DFT results

[r²SCAN+rVV10] monoclinic (P21/c) ZrO2 with Al on 12.5% of the cation sites and compensating vacancies on 3.12% of the O sites, with the dopants filling adjacent cation planes in turn, normal to the polar phase's a axis, no applied stress or strain, modeled with a Zr28Al4O62 cell: cell angle beta = 99.5 degrees, V per cation = 34.15 Å^3
[r²SCAN+rVV10] O-deficient, Be-doped monoclinic HfO2 (P21/c), 3.12% of cation sites holding Be and 1.56% of O sites empty for charge neutrality, fully relaxed Hf31BeO63 supercell, one special quasi-random structure: cell angle beta = 99.2 degrees, V per cation = 34.21 Å^3
[r²SCAN+rVV10] Si-doped monoclinic Hf0.5Zr0.5O2 (P21/c) with 6.25% of cation sites doped and uncompensated O vacancies on 3.12% of O sites, fully relaxed Hf15Zr15Si2O62 supercell, one special quasi-random structure: cell angle beta = 99.5 degrees, V per cation = 34.34 Å^3
[r²SCAN+rVV10] monoclinic (P21/c) Hf0.5Zr0.5O2 with Y on 9.38% of the cation sites and P on 9.38% of the cation sites, stress-free, one quasi-random Hf13Zr13Y3P3O64 cell (remark: a more distorted form of the stress-free monoclinic phase is lower): cell angle beta = 99.1 degrees, V per cation = 35.02 Å^3
[r²SCAN+rVV10] monoclinic (P21/c) Hf0.5Zr0.5O2 with Sc on 6.25% of the cation sites and compensating vacancies on 1.56% of the O sites, clamped to the polar phase's (001) plane at -3% biaxial strain, in its own lowest orientation, one quasi-random Hf15Zr15Sc2O63 cell: cell angle beta = 97.6 degrees, V per cation = 33.25 Å^3, mean of the two in-plane normal stresses (positive in tension) = -14.4 GPa
[r²SCAN+rVV10] O-deficient, Ca-doped monoclinic HfO2 (P21/c), 6.25% of cation sites holding Ca and 3.12% of O sites empty for charge neutrality, lattice-matched to the polar phase's (001) plane under 0% biaxial strain, own minimum-energy orientation, cation disorder from a single Hf30Ca2O62 SQS: cell angle beta = 98.4 degrees, V per cation = 34.38 Å^3, mean of the two in-plane normal stresses (positive in tension) = -1.0 GPa
[r²SCAN+rVV10] monoclinic HfO2, space group P21/c, with La on 6.25% and W on 3.12% of cation sites, fully relaxed Hf29La2WO64 supercell, one special quasi-random structure: cell angle beta = 98.9 degrees, V per cation = 34.92 Å^3
[r²SCAN+rVV10] O-deficient, Co-doped monoclinic ZrO2 (P21/c), 9.38% of cation sites holding Co and 4.69% of O sites empty for charge neutrality, fully relaxed Zr29Co3O61 supercell, one special quasi-random structure: cell angle beta = 99.0 degrees, V per cation = 34.74 Å^3, net cell spin moment with initial moments aligned parallel = 9 Bohr magnetons
[r²SCAN+rVV10] O-deficient, Ca-doped monoclinic HfO2 (P21/c), 3.12% of cation sites holding Ca and 1.56% of O sites empty for charge neutrality, lattice-matched to the polar phase's (001) plane under 0% biaxial strain, own minimum-energy orientation, cation disorder from a single Hf31CaO63 SQS: cell angle beta = 98.7 degrees, V per cation = 34.17 Å^3, mean of the two in-plane normal stresses (positive in tension) = -0.9 GPa
[r²SCAN+rVV10] baddeleyite-type (P21/c) Hf0.5Zr0.5O2 with Y substituting 6.25% of the cations, dopant-compensating vacancies on 1.56% of the O sites and additional uncompensated vacancies on 1.56% of the O sites, fully relaxed Hf15Zr15Y2O62 supercell, one special quasi-random structure: cell angle beta = 99.1 degrees, V per cation = 35.04 Å^3
[r²SCAN+rVV10] Ti-doped monoclinic Hf0.5Zr0.5O2 (P21/c) with 6.25% of cation sites substituted, fully relaxed Hf15Zr15Ti2O64 supercell, one special quasi-random structure: cell angle beta = 99.2 degrees, V per cation = 34.32 Å^3
[r²SCAN+rVV10] monoclinic (P21/c) HfO2 with Te on 6.25% of the cation sites, stress-free, one quasi-random Hf30Te2O64 cell: cell angle beta = 99.2 degrees, V per cation = 34.70 Å^3